First-principles data

## ZrO2 (Pca21), polar orthorhombic structure, axes b < c < a, in shear on (110) along [001], other stresses relaxed
r2SCAN results
true shear stress (at 1.4% shear strain): 1.19 GPa
true shear stress (at 3.5% shear strain): 2.93 GPa
true shear stress (at 5.2% shear strain): 4.26 GPa
true shear stress (at 6.1% shear strain): 4.83 GPa
true shear stress (at 7% shear strain): 5.32 GPa
true shear stress (at 7.9% shear strain): 5.61 GPa

## gallium nitride (P6₃mc, #186), ordered alloy with indium at a site fraction x = 1/4 on the gallium sublattice, wurtzite, charge-neutral Ga₃InN₄ cell, space group P3m1, In occupying entire (0001) planes, (101̄0)[1̄21̄0] shear with all other stress components relaxed
r2SCAN results
true shear stress (at 1.4% shear strain): 1.30 GPa
true shear stress (at 3.5% shear strain): 3.23 GPa
true shear stress (at 7% shear strain): 6.31 GPa
true shear stress (at 10.5% shear strain): 9.12 GPa
true shear stress (at 14% shear strain): 11.5 GPa
true shear stress (at 17.5% shear strain): 13.5 GPa

## Pd2Al3 (P-3m1), D513 structure, in shear on (10-11) along [-12-10], other stresses relaxed
PBEsol results
remark: the indices depend on the axes' setting, which may be turned 180° about c from the usual one; past the first instability in r2SCAN
true shear stress (at 24.5% shear strain): 12.9 GPa
true shear stress (at 28% shear strain): 12.7 GPa
true shear stress (at 31.5% shear strain): 12.4 GPa

## silicon carbide (P6₃mc, #186), 6H phase, sheared along [11̄00] on (0001), remaining stresses zero
RPBE results
true shear stress (at 21% shear strain): 26.5 GPa
true shear stress (at 24.5% shear strain): 28.3 GPa
true shear stress (at 26.2% shear strain): 28.4 GPa

## tin disulfide (P3̄m1, #164), 1T polytype, shear on the (0001) plane along [1̄100], all other stress components relaxed
rev-vdW-DF2 results
remark: the indices depend on the axes' setting, which may be turned 180° about c from the usual one
true shear stress (at 14% shear strain): 0.97 GPa
true shear stress (at 17.5% shear strain): 0.83 GPa

## IrO2 (P42/mnm), rutile-type structure, in shear on (110) along [001], other stresses relaxed
r2SCAN results
true shear stress (at 1.4% shear strain): 1.64 GPa
true shear stress (at 3.5% shear strain): 4.09 GPa
true shear stress (at 7% shear strain): 8.14 GPa
true shear stress (at 10.5% shear strain): 12.1 GPa
true shear stress (at 14% shear strain): 15.9 GPa
true shear stress (at 17.5% shear strain): 19.4 GPa

## RuSi (Pm-3m), under a constant hydrostatic tension of 2 GPa, in shear on (110) along [001], other stresses relaxed, stress and strain counted from the hydrostatic state
RPBE results
remark: past the first instability in r2SCAN
true shear stress (at 35% shear strain): 13.7 GPa
true shear stress (at 38.5% shear strain): 13.6 GPa
true shear stress (at 42% shear strain): 13.4 GPa

## aluminum nitride (P6₃mc, #186), ordered alloy with yttrium at a site fraction x = 1/4 on the aluminum sublattice, wurtzite, charge-neutral Al₃YN₄ cell, space group P3m1, Y occupying entire (0001) planes, (101̄0)[1̄21̄0] shear with all other stress components relaxed
RPBE results
remark: the cell distorts with no load, and only one orientation of that was followed; a plane has slipped, so the cell is no longer wurtzite
true shear stress (at 21% shear strain): 13.2 GPa
true shear stress (at 24.5% shear strain): 12.9 GPa

## trimolybdenum silicide (Pm3̄n, #223), Cr₃Si structure, sheared on the (001) plane in the [110] direction, all other stresses zero
r2SCAN results
true shear stress (at 21% shear strain): 20.7 GPa
true shear stress (at 24.5% shear strain): 22.3 GPa
true shear stress (at 28% shear strain): 22.9 GPa
true shear stress (at 31.5% shear strain): 22.8 GPa
true shear stress (at 35% shear strain): 22.0 GPa

## platinum dialuminide (Fm3̄m, #225), CaF2-type lattice under a superposed triaxial tension of 2 GPa, sheared in the (001) plane in the [110] direction, other stresses relaxed, referenced to the hydrostatic state
RPBE results
remark: past the first instability in r2SCAN
true shear stress (at 14% shear strain): 5.60 GPa
true shear stress (at 17.5% shear strain): 6.56 GPa
true shear stress (at 21% shear strain): 7.12 GPa
true shear stress (at 24.5% shear strain): 7.83 GPa
true shear stress (at 28% shear strain): 8.61 GPa
true shear stress (at 31.5% shear strain): 9.41 GPa

## W (Pm-3n), A15 structure, in shear on (011) along [100], other stresses relaxed
r2SCAN results
true shear stress (at 1.4% shear strain): 1.51 GPa
true shear stress (at 3.5% shear strain): 3.77 GPa
true shear stress (at 7% shear strain): 7.43 GPa
true shear stress (at 10.5% shear strain): 11.0 GPa
true shear stress (at 14% shear strain): 14.5 GPa
true shear stress (at 17.5% shear strain): 17.6 GPa

## aluminum arsenide (F4̄3m, #216), (001)[100] shear loading, all other σ_ij = 0
RPBE results
true shear stress (at 21% shear strain): 9.96 GPa
true shear stress (at 24.5% shear strain): 11.1 GPa
true shear stress (at 28% shear strain): 11.9 GPa
true shear stress (at 31.5% shear strain): 12.0 GPa
true shear stress (at 33.2% shear strain): 11.8 GPa
true shear stress (at 35% shear strain): 11.3 GPa

## molybdenum disilicide (P6₂22, #180), C40, [1̄21̄0](0001) shear, all other σ_ij = 0
PBEsol results
remark: treated as a metal, though r2SCAN gives it a small gap
true shear stress (at 1.4% shear strain): 2.09 GPa
true shear stress (at 3.5% shear strain): 5.20 GPa
true shear stress (at 7% shear strain): 10.3 GPa
true shear stress (at 10.5% shear strain): 15.1 GPa
true shear stress (at 14% shear strain): 19.4 GPa
true shear stress (at 17.5% shear strain): 23.1 GPa

## beryllium telluride (F4̄3m, #216), (111)[112̄] shear loading, all other σ_ij = 0
PBEsol results
true shear stress (at 21% shear strain): 4.81 GPa
true shear stress (at 24.5% shear strain): 5.20 GPa
true shear stress (at 28% shear strain): 5.51 GPa
true shear stress (at 31.5% shear strain): 5.75 GPa
true shear stress (at 35% shear strain): 5.95 GPa
true shear stress (at 38.5% shear strain): 6.09 GPa

## strontium fluoride (Fm3̄m, #225), fluorite structure, (111)[112̄] shear, other stress components relaxed
r2SCAN results
true shear stress (at 1.4% shear strain): 0.52 GPa
true shear stress (at 3.5% shear strain): 1.31 GPa
true shear stress (at 7% shear strain): 2.63 GPa
true shear stress (at 10.5% shear strain): 3.96 GPa
true shear stress (at 14% shear strain): 5.29 GPa
true shear stress (at 17.5% shear strain): 6.60 GPa

## purple plague (Fm3̄m, #225), fluorite structure, (111)[112̄] shear, other stress components relaxed
PBEsol results
true shear stress (at 1.4% shear strain): 0.46 GPa
true shear stress (at 3.5% shear strain): 1.22 GPa
true shear stress (at 7% shear strain): 2.63 GPa
true shear stress (at 10.5% shear strain): 4.17 GPa
true shear stress (at 14% shear strain): 5.77 GPa
true shear stress (at 17.5% shear strain): 7.52 GPa

## Fe (Im-3m), in shear on (112) along [11-1], other stresses relaxed
RPBE results
remark: functionals differ widely for this metal; past the first instability in PBEsol
true shear stress (at 24.5% shear strain): 12.2 GPa
true shear stress (at 28% shear strain): 13.0 GPa
true shear stress (at 31.5% shear strain): 13.5 GPa
true shear stress (at 35% shear strain): 13.6 GPa
true shear stress (at 38.5% shear strain): 13.3 GPa
true shear stress (at 42% shear strain): 12.6 GPa

## ruthenium (Fm3̄m, #225), (001)[100] shear loading, all other σ_ij = 0
RPBE results
true shear stress (at 1.4% shear strain): 3.21 GPa
true shear stress (at 3.5% shear strain): 8.04 GPa